Computed values

At the ωB97X-D3(BJ) level, the transition state of the gas-phase reaction Hf(CH3)2Cp2 + Si(NH2)4 → Hf(CH3)2(NH2)Cp + Si(NH2)3(cyclo[CHCHCHCHCH]) (singlet path; second reactant: a molecular model of an amino group; surface modeled: silicon nitride) (remark: another of the model's groups binds in the highest saddle, which may lie too low) shows a Si-C distance (forming bond) of 2.36 angstrom and a MBO of the forming Si–C bond of 0.45.

According to binary-encounter-Bethe (BEB) theory on G0W0 levels//ωB97X-D3(BJ), gaseous IrO2 (name: iridium dioxide) (remark: not checked against measurements) has an electron-impact total ionization cross section (TICS) at 12 eV of 0.121 Å², an electron-impact total ionization cross section (TICS) at 15 eV of 0.986 Å², an electron-impact total ionization cross section (TICS) at 20 eV of 2.80 Å², an electron-impact total ionization cross section (TICS) at 30 eV of 5.36 Å², an electron-impact total ionization cross section (TICS) at 50 eV of 7.65 Å² and an electron-impact total ionization cross section (TICS) at 70 eV of 8.34 Å².

At the HSE06 level, a nearest-neighbor O_{C}–Ti_{Si} pair in 4H-carborundum (in its lowest form at each charge) (remark: not checked against measurements) shows a (2+/1+) CTL above the VBM of 1.56 eV, a pressure coefficient of the energy separation from the VBM up to the (+2/+1) level of 8 meV/GPa and a linear pressure coefficient of E_CBM − ε(+2/+1) of -6 meV/GPa.

At the r2SCAN+rVV10 level, the band of the bend of OH bonded to Ga and In (the lower in wavenumber of 2 such; one mode per cell) at the reacting site before the step O-H* + O-SiMe2(NMe2)* → (O)2SiMe2* + HNMe2 (earlier: SiMe2(NMe2)2 binds at O-H and loses NMe2 as HNMe2) on amorphous InGaZnO4 surface with 6.9 OH groups per nm² (1.2 nm² cell) (remark: not checked against measurements; one small patch, and a learned potential made the glass) shows a per-cell infrared absorption intensity for light polarized normal to the surface of 0.9 km/mol.

According to r2SCAN ΔSCF on r2SCAN+rVV10 geometries, a surface Ru atom (bonded to 9 Ru, and to N of the adsorbate; 1.2 Å below the adsorbate-free surface's top heavy atom) beside intact adsorbed MeNH2 on Ru(0001)-p(2×2)-O (θ = 1/4, hcp sites) (coverage 0.99 per nm²) (remark: its lab check passed, but had no case like this) has a Ru 3d5/2 binding energy (referenced to the Fermi level, calibrated to one measured line) of 279.72 eV, a ΔBE(Ru 3d5/2) vs. the substrate peak of -0.28 eV, a Ru 3d5/2 BE shift from the substrate line (initial-state part only) of -0.26 eV and a core-hole screening contribution to the Ru 3d5/2 BE shift relative to the substrate signal of -0.02 eV.

According to HSE06, the Mn_{B} defect in c-boron nitride (charge +2, spin 1, about Td symmetry, nucleus: B with 4 N at 1.55 to 1.57 Å, 4.44 Å from the atom with the most spin, mean of 12 alike) (remark: in a test radical the isotropic part was over 25% off the all-electron value) has an isotropic ¹¹B hyperfine coupling constant of 0.34 MHz and a dipolar hyperfine coupling T of ¹¹B (A∥ = a_iso + 2T) of 0.29 MHz.

According to r2SCAN+rVV10, the reaction Si-H + HCl → Si-Cl + H2 of one molecule with one Si-H bond in a-Si:H (10% H, H12Si108 cell) (at one 1.49 Å bond picked as typical, with the attacked Si bonded to 2 H and 2 Si, and the leaving H to 1 Si, before the molecule comes) (remark: a learned potential made the glass) has a Bader atomic charge Q of the attacked silicon centre of 1.36 e and a Bader charge of the leaving hydrogen of -0.63 e.

At the harmonic transition-state theory on r2SCAN+rVV10//rev-vdW-DF2 level, the dissociation of adsorbed SiBr4 into adsorbed SiBr3 and Br on Mo(111) (remark: the same calculation in rev-vdW-DF2 missed its lab check on barriers; it probably has a faster way to split; no saddle, as the path falls straight to the products; a reactant or product has no intact minimum; further bonds break past the saddle) shows a log10(k_rev/s⁻¹) at 300 °C, per site at unit coverages of -26.9.

At the RPBE on r2SCAN geometries level, B on Ni's site in amorphous Ni50Zr50 (mean over sites) (remark: not checked against measurements; a learned potential made the glass; only 2 sites gave a value) shows a ΔE_sub, reference: bulk B, bulk Ni of 0.16 eV.

At the r2SCAN level, an O atom (bonded to 4 In; 3.92 Å from the defect) at an O vacancy holding one H (charge +1; as H on metal; the missing O was bonded to 4 In; nearest metals In at 2.0 Å, In at 2.3 Å, In at 2.4 Å, In at 2.8 Å and In at 4.0 Å) in In2O3 in the amorphous phase (remark: such values missed their lab check; a learned potential made the glass) shows a NQCC C_Q for ¹⁷O of -4.22 MHz and an asymmetry ηQ of the quadrupole coupling tensor of 0.70.

At the ωB97X-D3(BJ) level, gas-phase ligand exchange between ZrF4 and Al(N(CH3)2)3 to form Zr(N(CH3)2)F3 and Al(N(CH3)2)2F shows a reaction entropy change ΔS at 298 K and a pressure of 1 bar of 42.1 J/(mol K) and a reaction zero-point energy change ΔE_ZPE of -0.6 kJ mol⁻¹.

According to ωB97M-V/C-PCM//B3LYP-D4 with no outer waters, the displacement of 2 H2O from [VO(H2O)5]²⁺(aq) by C4H4O6²⁻(aq) to form [VO(C4H4O6)(H2O)3](aq) (ligand, in any protonation state: L-tartrate) (remark: the same calculation in ωB97M-V/SMD missed its lab check) has a log K for binding at 25 °C of 25.2.

At the r2SCAN+rVV10 level, the reaction Zn(CH3)2(g) → ZnCH3* + CH3* (dissociative adsorption; ZnCH3 goes to the Sb atom and CH3 to the Ga atom) at two bonded surface atoms (bare Ga and bare Sb) on clean GaSb(110) (1.58 nm² cell) shows a Bader charge on the reacting Sb atom in the transition state of -0.42 e, a Bader charge on the reacting Ga atom in the transition state of 0.47 e, a Bader charge on the reacting Zn atom in the transition state of 0.77 e and a Bader charge on the reacting C atom in the transition state of -0.50 e.

According to r2SCAN+rVV10//rev-vdW-DF2, an Al/Cu-terminated η2-CuAl(001) slab (axes b < c < a) with adsorbed CH3O (1.23 nm² cell) (remark: not checked against measurements; the surface itself rearranges) has an adlayer formation energy per adsorbate at 4.1 nm⁻², from CH4(g), H2O(g) and H2(g) of -0.28 eV and an adlayer formation energy per adsorbate at 5.7 nm⁻², from CH4(g), H2O(g) and H2(g) of -0.25 eV.

According to r2SCAN, O on P's site next to P on In's site in zinc-blende InP (space group F-43m) (charge +3, C3v symmetry) has a P–O bond length at the defect (64-site supercell, single k-point) of 1.511 angstrom and a total spin magnetic moment of 0 μ_B.

At the RPBE on r2SCAN+rVV10 geometries level, single Ca atom on suspended single-layer 1T-PtSe2 with one V_Se in the top face (remark: not checked against measurements) shows an Eb(top→bottom) through the sheet, referenced to the landing site of 1.73 eV and an activation energy for passing through the sheet from below, starting from the landing site of 1.47 eV.

According to DD-PBE0 on HSE06 geometries, a nearest-neighbor Cu_{Zn}–S_{O} pair in wurtzite zinc(II) oxide (space group #186) (charge 0, spin 1/2, about Cs symmetry, nucleus: O with 3 Zn at 1.94 Å and 1 Cu at 2.12 Å, 2.12 Å from the atom with the most spin) (remark: rough, as it's sensitive to the k-mesh) has an isotropic part of the ¹⁷O hyperfine tensor of 2.08 MHz and an anisotropic part b of the ¹⁷O hyperfine interaction (A∥ = a_iso + 2b) of -1.29 MHz.

At the PBEsol on r2SCAN geometries level, amorphous La2Hf2O7 with one added Co atom (charge +2, mean over cells) (remark: not checked against measurements; a learned potential made the glass) shows a diffusion barrier for 10 Å of travel starting at the global-minimum site of 1.82 eV.

At the HSE06 on r2SCAN geometries level, an O atom (bonded to 1 In and 2 Ga; 3.58 Å from the defect) at interstitial H (charge -1; as a hydroxyl; nearest metals Ga at 2.5 Å, In at 2.6 Å, Ga at 2.8 Å, In at 2.9 Å and Ga at 2.9 Å) in amorphous In-Ga oxide (In:Ga = 1:2) (remark: such values missed their lab check; a learned potential made the glass; metals trap two of the electrons, and in HSE06 such forms are almost never as stable as charge +1; includes a lasting rearrangement of the glass) shows a NQCC C_Q for ¹⁷O of 5.63 MHz.

According to r2SCAN on HSE06 geometries, a nearest-neighbor Mg_{Hf}–Vac_{O} pair in polar orthorhombic hafnium dioxide (space group #29) (charge +1, spin 1/2, on the O site with 3 Hf at a mean 2.10 Å, about C1 symmetry, nucleus: O with 2 Hf at 2.14 to 2.24 Å and 1 Mg at 2.24 Å, with the most spin) (remark: this charge is never the stable one; the electron may be partly the host's own) has a nuclear quadrupole coupling constant of ¹⁷O of -12.7 MHz and an atomic spin population (Voronoi partitioning) of 0.753 electrons.

At the r2SCAN+rVV10 level, a 5-atom Mo cluster on bare Si(100), with buckled dimers (p(2×2)) (remark: this method missed its lab check; reactions weren't searched for, so a lower one may exist) shows an energy of the surface-bond-breaking configuration relative to the lowest-energy intact configuration of -1.63 eV.

According to r2SCAN+rVV10//rev-vdW-DF2, the reaction Ru(tmm)(CO)* → Ru(CO)* + tmm* on Al/Ru-terminated RuAl(110) (tmm: trimethylenemethane) (remark: the same calculation in rev-vdW-DF2 missed its lab check; no saddle, and the path may rise further; the slab's lower magnetic state isn't used) has an energy barrier of the proposed pathway from the adsorbed reactant of 0.76 eV.

According to r2SCAN+rVV10, a surface O atom (bonded to H and Sn, and to Zn of the adsorbate; 0.1 Å above the adsorbate-free surface's top heavy atom) beside the adsorbed product of the step O-H* + ZnEt2 → O-ZnEt* + C2H6 on hydroxylated rutile-phase SnO2(110) with 4.7 on-top OH and 4.7 bridging OH per square nanometre (coverage 0.78 per nm²) (remark: the product may have lower forms) has an oxygen–hydrogen bond length of 0.97 angstrom, an oxygen–tin bond length of 2.09 angstrom and an O–Zn bond length to the adsorbate of 1.98 angstrom.

At the DLPNO-CCSD(T)/CBS//B3LYP-D4 plus ωB97M-V/SMD solvation level, the aqueous reaction between H2O2 and the [SiF3(SiH2BH3)]⁻ anion yielding H2O and [SiF3(OSiH2BH3)]⁻ (undissociated molecules at 1 mol/L in pure water, no explicit solvent) (remark: checked against only a few measurements) shows a ΔG of reaction (25 °C) of -538.8 kJ mol⁻¹.